HSE06 predicts that Ba3ZnN2O [P4/mmm] has a calculated widest DOS gap near the Fermi level E_F of 1.289 eV and a calculated electronic gap between occupied and empty levels of 1.289 eV. PBEsol gives ZrPS [P4/nmm] a cell volume per atom of 16.4 Å^3/atom. PBEsol gives ErOs2Si2 [I4/mmm] a density of states N(E) averaged over approximately E_F ± 0.2 eV of 1.972 states/eV per atom, a spin polarization near the Fermi level of -68.47 % and a maximum local spin moment of 2.606 Bohr magnetons. When it is measured, the ordered moment is 8.24 μB (for Er). HISS predicts that the (010) facet of ScAgSnS3 [Cmcm] (13.7 Å thick) has a calculated bandgap of 1.72 eV. PET-OMat-S (machine-learned potential) gives a neutral Sb interstitial in Al6As5Sb [Pmm2] (48-atom cell, from the pure elements) a defect formation enthalpy ΔH_f of 3.57 eV. HSE06 gives RaPtCl6 [R-3m] a cell length a of 9.711 Å, a c lattice constant of 8.148 Å, a mass density of 4.745 g cm⁻³, an average nearest-neighbor distance ⟨d_NN⟩ of 2.440 Å and a mean nearest-neighbour distance of Cl of 2.319 Å. LDA predicts that a nanosheet of Zr3Se4Te2 has a calculated electronic gap between occupied and empty levels of 0.000 eV. PBEsol predicts that Ga4AlAs4Sb [R3m] has a bulk modulus K of 65 GPa. HSEsol gives a neutral Hf monovacancy (8-fold site) in a sheet of Hf3Se2 (20-atom host supercell) (remark: doubtful: this k-mesh is coarse for a metal) a work function Φ of 4.37 eV. DD-RSH-CAM predicts that Na3CoO2 [P42/mnm] has a calculated widest DOS gap near the Fermi level E_F of 1.505 eV, a calculated electronic gap between occupied and empty levels of 1.505 eV and a maximum local spin moment of 2.270 Bohr magnetons. MS1 gives Sc substituting for Fe (next to 8 Fe) in D03 Fe3Ga [Fm-3m] (1 in 24) (remark: doubtful: the cells may be in different spin or electronic states, so their differences needn't come from the stated change) a density of states N(E) averaged over approximately E_F ± 0.4 eV of 0.736 states/eV per atom and a spin polarization near the Fermi level of -42.77 %. PBEsol predicts that a neutral Pd antisite on the Al site in YPd2Al3 [P6/mmm] (54-atom host supercell) has a density of states N(E) averaged over approximately E_F ± 0.4 eV of 0.452 states/eV per atom. N12 predicts that Ga incorporated on the Sn sublattice (site 1 of 3) in ordered Sn0.3Ge0.1Si0.6 [Cm] (1 in every 9 substituted) has a substitution energy of -0.06 eV. PBEsol predicts that a neutral Br monovacancy in K4H2ClBr [P2/m] (32-atom host supercell) has a total spin moment per cell of 1 Bohr magnetons and a maximum local spin moment of 0.020 Bohr magnetons. r2SCAN+D3(BJ)-ATM gives a nanosheet of NbWS2Te2 [Cm] (number of layers: 1) a density of states N(E) averaged over approximately E_F ± 0.2 eV of 0.601 states/eV per atom. MACE-MPA-0 (machine-learned potential) predicts that a neutral Cu antisite on the Ni site in V2NiCu [P4/mmm] (pure-element reservoirs, 36-atom supercell) has a defect formation enthalpy ΔH_f of 0.47 eV. MACE-MPA-0 (machine-learned potential) predicts that Zn incorporated on the Ga sublattice in CaRh2GaSi [P4/nmm] (1 in every 6 substituted) has a substitution energy of 0.48 eV. r2SCAN+SOC gives La incorporated on the Y sublattice in YCuSi [P63/mmc] (1 in every 8 substituted) a substitution energy of 0.39 eV. rVV10 gives a neutral S monovacancy (site 8 of 8) in VMo2NbS8 [Cm] (pure-element reservoirs, 24-atom supercell) a defect formation enthalpy ΔH_f of 2.32 eV. HISS gives A15 Ti3Pt a density of states N(E) averaged over approximately E_F ± 0.4 eV of 0.807 states/eV per atom. r2SCAN predicts that I incorporated on the Cl sublattice in AcSCl [F-43m] (1 in every 16 substituted) has a cell length a of 7.092 Å, a mean dopant-site bond length (CN = 4) of 3.239 Å and a relative change in volume per atom of 1.370 %. r2SCAN+rVV10 predicts that Li substituting for Ge in MnCo2Ge [Fm-3m] (1 in 8) has a substitution energy of 2.28 eV. PBEsol predicts that the (100) facet of SnSe3 [P21/m] (16.8 Å thick) has a surface energy γ of 0.19 J/m2. r2SCAN gives niobium nitride [Pm-3m] a cell length a of 4.243 Å, a mass density of 6.972 g cm⁻³, an average nearest-neighbor distance ⟨d_NN⟩ of 2.122 Å and an average nearest-neighbor distance around N (CN = 4) of 2.122 Å. As measured, NbN (δ, cubic, Fm-3m) has a density of 8.3 g/cm³.